First-principles data

Compound, Symmetry, Functional, "ω_p,max/ω_p,mid"
ReWTe2, Cm, r²SCAN+rVV10, 10.0